## h-BN (P63/mmc), Mg on B's site next to interstitial H, at the measured lattice, charge -1, spin 1/2, about Cs symmetry, nucleus: B with 3 N at 1.48 to 1.51 Å, with the most spin
DFT-HSE06 results
remark: this charge is never the stable one
C_Q(¹¹B): 0.97 MHz
quadrupolar asymmetry parameter η_Q: 0.69
site spin magnetisation (Voronoi-cell integration): 0.405 electrons
site-projected net spin of s character (PAW sphere): 0.023 electrons
site-projected net spin of p character (PAW sphere): 0.184 electrons

## alpha-quartz silica (P3221, trigonal), K in an interstitial position complexed with a B substitutional on Si, charge +1, spin 1/2, about C1 symmetry, nucleus: B with 3 O at 1.35 to 1.38 Å, part of the defect, 2.79 Å from the atom with the most spin
DFT-HSE06 results
C_Q(¹¹B): 3.28 MHz
quadrupolar asymmetry parameter η_Q: 0.26
site spin magnetisation (Voronoi-cell integration): -0.001 electrons

## magnesium oxide, Ti substitutional on Mg complexed with a B substitutional on Mg, charge -1, spin 1, about Cs symmetry, nucleus: B with 1 O at 1.35 Å, 1 Ti at 2.17 Å and 2 Mg at 2.51 Å, part of the defect, 2.17 Å from the atom with the most spin
DD-PBE0 on HSE06 geometries results
remark: the sign means little, as η is near 1
C_Q(¹¹B): -3.18 MHz

## zircon-type hafnium silicate, O monovacancy complexed with a B substitutional on Si, charge 0, spin 1/2, about Cs symmetry, nucleus: B with 3 O at 1.39 Å, part of the defect, 4.13 Å from the atom with the most spin
r2SCAN on HSE06 geometries results
C_Q(¹¹B): 3.35 MHz
site spin magnetisation (Voronoi-cell integration): 0.070 electrons

## gallium arsenide, Ga on the As site complexed with a B substitutional on Ga, charge -1, spin 1/2, about Cs symmetry, nucleus: B with 1 Ga at 2.12 Å and 3 As at 2.15 Å, part of the defect, 2.12 Å from the atom with the most spin
r2SCAN on HSE06 geometries results
C_Q(¹¹B): -1.28 MHz
site spin magnetisation (Voronoi-cell integration): -0.002 electrons